Calculated properties

Task: estimate the r2SCAN+rVV10 result for Ba2PtAuAs2 (P-6m2).
Answer: mean Bader charge on barium atoms 1.35 e, mean Bader charge on platinum atoms -0.86 e, mean Bader charge on gold atoms -0.62 e and mean Bader charge on arsenic atoms -0.61 e

Task: estimate the r2SCAN+rVV10 result for CH4FMgNa3O7P2 (P21/m).
Answer: mean Bader charge on sodium atoms 0.89 e, mean Bader charge on magnesium atoms 1.78 e, mean Bader charge on hydrogen atoms 0.33 e, mean Bader charge on carbon atoms -1.31 e, mean Bader charge on phosphorus atoms 3.68 e and mean Bader charge on oxygen atoms -1.56 e

Q: What does r²SCAN give for RhZn2 (Fddd)?
A: The mean Bader charge on rhodium atoms is -0.65 e and the mean Bader charge on zinc atoms is 0.33 e.

Q: What does r²SCAN give for Zr2Pd2Al (P4/mbm)?
A: The mean Bader charge on zirconium atoms is 1.63 e, the mean Bader charge on palladium atoms is -1.73 e and the mean Bader charge on aluminum atoms is 0.19 e.

Task: estimate the r2SCAN+U result for Li4Ni5O10 (P-1).
Answer: mean Bader charge on lithium atoms 0.91 e, mean Bader charge on nickel atoms 1.45 e and mean Bader charge on oxygen atoms -1.09 e

Task: estimate the r²SCAN result for YRh3Sn2 (P6/mmm).
Answer: mean Bader charge on yttrium atoms 1.82 e, mean Bader charge on rhodium atoms -0.83 e and mean Bader charge on tin atoms 0.33 e

Q: What does r²SCAN give for Sc2RuAl (P4/mmm)?
A: The mean Bader charge on scandium atoms is 1.45 e, the mean Bader charge on ruthenium atoms is -1.88 e and the mean Bader charge on aluminum atoms is -1.02 e.

Q: What does r²SCAN give for KY(NH2)4 (C2/c)?
A: The mean Bader charge on potassium atoms is 0.84 e, the mean Bader charge on yttrium atoms is 2.22 e, the mean Bader charge on nitrogen atoms is -1.40 e and the mean Bader charge on hydrogen atoms is 0.32 e.

Task: estimate the r²SCAN result for Fe2Pd8Au (Immm).
Answer: mean Bader charge on iron atoms 0.85 e, mean Bader charge on palladium atoms -0.19 e and mean Bader charge on gold atoms -0.20 e

Task: estimate the r2SCAN+rVV10 result for Ba7SrPd3 (Cm).
Answer: mean Bader charge on barium atoms 0.65 e, mean Bader charge on strontium atoms 0.85 e and mean Bader charge on palladium atoms -1.74 e

Q: What does r²SCAN give for BaPt2As2 (C2/m)?
A: The mean Bader charge on barium atoms is 1.42 e, the mean Bader charge on platinum atoms is -0.60 e and the mean Bader charge on arsenic atoms is -0.11 e.

Q: What does r2SCAN+rVV10 give for C12H10O4 (P-1)?
A: The mean Bader charge on carbon atoms is 0.29 e, the mean Bader charge on hydrogen atoms is 0.13 e and the mean Bader charge on oxygen atoms is -1.20 e.